Calculated properties

formula	symmetry	case	method	result
triclinic YPSe4	P-1, #2	-	r²SCAN+D3(BJ)-ATM	volume 27 Å³/atom
(101) tetragonal Ti3Ru2 surface	P4/mmm, #123	9.0 Å film	GGA-PBEsol	work function 3.9 eV
In6Ga	C2/m	neutral Ga vacancy, 28-atom cell	r²SCAN	density of states within about 0.4 eV of the Fermi level 0.467 states/eV per atom
ZrCuGeAs	P4/nmm	Ni substituting for Cu, 1 in 8	r²SCAN	lattice constant a 3.712 Å; lattice constant c 9.613 Å; mean distance from the doped site to its 8 nearest neighbours 2.545 Å; change in volume per atom -0.568 %